optB88-vdW//rev-vdW-DF2 predicts that the reaction CH3CH2I* → C2H5* + I* on Ru(0001) precovered with 9.8 O per nm² (1.02 nm² cell) (remark: the same calculation in rev-vdW-DF2 missed its lab check on clean surfaces' barriers; a structure isn't fully relaxed; any barrier to entering the layer is left out) has an ETS − E(gas-phase reactant) of -0.58 eV.

RPBE//rev-vdW-DF2 predicts that the surface reaction NH₃_ads → NH₂_ads + H_ads on Mo(321) with 3.6 × 10¹⁴ cm⁻² of preadsorbed N(CH₃)₂ (supercell area of 1.11 nm²) (remark: any barrier to entering the layer is left out) has an ETS − E(gas-phase reactant) of 0.75 eV.